Relaxed structures from a DFT study of an extra O atom in amorphous W39Si23N38

They can include metastable forms, forms that only their symmetry keeps from distorting, and reference structures, such as a clean host or a free molecule. Many lattices were held, and may come from another functional. Learned potentials proposed many of the starting structures, and made any amorphous part.

A cell of the glass after its guest was taken out (43 N, 26 Si and 43 W atoms), relaxed in r2SCAN:
112
Lattice="10.7998 -0.0253 0.0833 -0.0308 11.4899 0.3174 0.0777 0.3159 11.2006" pbc="T T T"
Si 5.171 0.078 0.316
N 6.764 0.871 0.331
W 5.464 5.506 0.612
N 9.084 11.345 0.638
W 2.944 1.181 0.726
N 8.116 2.952 0.745
W 0.688 3.311 0.789
N 5.325 7.803 0.761
N 10.063 4.741 0.914
W 3.319 7.301 0.881
W 7.293 7.592 0.942
N 7.068 9.772 0.965
N 5.331 3.491 1.117
Si 6.608 2.367 1.214
N 7.35 5.648 1.175
N 0.777 1.172 1.265
W 1.061 8.971 1.263
W 0.767 6.129 1.401
Si 8.477 4.398 1.563
Si 10.552 11.133 1.583
W 3.2 4.01 1.71
Si 9.81 7.852 1.859
N 4.189 5.816 2.133
W 5.433 9.456 2.18
Si 3 10.424 2.288
W 7.705 11.353 2.281
N 1.972 7.492 2.421
N 6.75 1.539 2.713
N 8.363 7.924 2.701
N 9.634 0.284 2.807
W 4.794 0.481 2.918
Si 0.12 1.451 2.887
N 10.63 3.119 2.908
W 1.187 4.201 3.524
Si 4.579 6.453 3.664
N 4.68 8.208 3.657
N 3.145 3.388 3.754
Si 7.481 4.996 3.776
Si 10.381 6.141 3.828
W 1.581 8.934 3.848
Si 7.993 9.217 3.751
N 1.263 1.158 4.06
Si 2.92 1.614 4.072
N 6.203 6.152 4.088
Si 6.962 1.95 4.357
N 8.847 5.745 4.544
N 0.224 10.08 4.63
N 6.907 3.598 4.669
N 0.306 7.471 4.667
W 3.84 9.784 4.698
N 5.508 1.148 4.813
N 3.319 6.012 4.766
W 6.521 10.75 5.118
W 9.241 10.841 5.095
Si 3.347 4.334 5.186
W 6.083 8.102 5.178
N 8.16 1.115 5.312
N 1.663 4.108 5.642
N 2.979 1.28 5.845
W 1.216 6.057 5.908
Si 10.614 8.627 5.918
Si 8.274 6.398 6.043
W 1.071 11.433 6.021
Si 6.199 3.913 6.22
N 4.525 3.973 6.279
W 4.758 0.446 6.505
W 3.383 7.374 6.525
W 8.221 8.87 6.615
N 3.604 10.332 6.635
N 0.465 1.628 6.768
Si 8.272 2.013 6.82
N 9.262 3.419 6.839
N 7.047 5.315 6.782
N 1.164 9.458 6.812
W 0.362 3.795 7.2
N 6.666 2.589 7.259
W 5.346 9.476 7.343
W 5.708 6.829 7.45
W 2.33 1.818 7.612
W 9.935 6.818 7.941
W 3.714 4.809 8.034
N 8.627 1.088 8.244
W 8.582 4.758 8.185
W 10.468 9.67 8.239
Si 1.577 6.118 8.292
W 2.468 10.069 8.3
W 10.592 0.631 8.449
W 7.701 10.683 8.575
N 5.792 11.341 8.552
N 3.638 2.846 8.658
N 8.747 8.557 8.674
Si 6.417 2.468 9.046
N 5.734 8.271 8.974
W 3.742 7.701 9.146
W 4.369 0.872 9.216
Si 5.551 5.351 9.452
Si 0.252 2.903 9.644
N 9.424 3.692 9.632
N 7.309 5.288 9.604
W 7.445 7.201 9.567
Si 1.933 0.713 9.814
W 10.621 5.445 10.146
Si 1.528 8 10.216
W 8.538 1.949 10.303
Si 0.586 10.315 10.3
W 4.383 3.499 10.437
W 2.552 5.575 10.541
W 5.73 9.628 10.51
W 9.876 8.167 10.568
Si 8.451 10.299 10.933
W 3.123 10.217 11.007
N 2.562 3.462 11.193
